DFT results

We ran r²SCAN+rVV10 on the band of the O-H stretch of OH bonded to Si (one mode per cell) at the reacting site before the step O-MoOCl3* + NH3 → O-MoOCl2(NH2)* + HCl (earlier: MoOCl4 binds at O-H and loses Cl as HCl) on α-cristobalite SiO2(101) with 4.9 single silanols per nm² (1.6 nm² cell) (remark: not checked against measurements) and found that its absolute IR intensity A per cell (E-field perpendicular to the surface) is 9.6 km/mol.